Calculated properties

Formula  Symmetry  experiment  Method  Remark  Formation energy per atom [eV atom⁻¹]
cobalt aluminum germanide (Co4Al3Ge)  #47  -  WC  -  -0.47
zinc lead mercury sulfide (ZnPbHg6S8)  #6  -  PBEsol  -  -0.25
As5B2Ga2Sb  #44  -  MACE-MPA-0 (machine-learned potential)  -  0.05
Ti2NbGe2  P4/mbm  -  MACE-MPA-0 (machine-learned potential)  -  -0.64
sodium actinium iron hydride (NaAcFeH6)  #156  -  mBEEF  -  -0.40
B5InN4P2  #187  -  r²SCAN+rVV10  -  0.59
Sc2HfNiCu2Al3  Amm2  -  PBEsol  -  -0.52
Pt-Co-Al compound PtCoAl  #12  -  RPA@PBEsol  doubtful: it includes the strain energy of another functional's geometry  -0.60
iridium palladium nickel silicide (IrPd2NiSi4)  #6  -  PBEsol  -  -0.65
Al2BInSb4  #115  -  PBEsol  -  0.17
Co-Cu compound CoCu2  #139  -  PBEsol  -  0.13
calcium molybdenum oxide (Ca2MoO5)  #107  -  AM05  -  -2.51
vanadium niobium oxide (VNbO4)  #113  -  r2SCAN  -  -2.87
antifluorite dimagnesium plumbide  -  formation enthalpy -52.7 kJ/mol, or -0.182 eV/atom (fluorite, 298 K)  vdW-DF-cx  -  -0.05
Mg-Co-Sn compound MgCoSn  #129  -  PET-OMat-S (machine-learned potential)  -  -0.13
alpha-perfluoromethane  -  -  r²SCAN+D3(BJ)  -  -1.96